Calculated properties

r2SCAN with HSE06 band edges predicts that a zirconium-on-yttrium substitution in perovskite LaYO$_{3}$ (remark: further charges may be stable) has a no-phonon line energy for hole trapping by the defect in charge state 0 of 5.26 eV, a lattice reorganization energy λ (h⁺ capture, initial q = 0) of 0.95 eV, an average phonon energy for hole capture in charge state 0 of 65 meV, a S (Huang–Rhys, lower bound) for h⁺ capture at q = 0 of 14.7, a ΔE$_{b}$ (classical, nonradiative hole capture, q = 0) of 4.91 eV and a free-to-bound emission peak (radiative hole capture, initial q = 0) of 4.31 eV.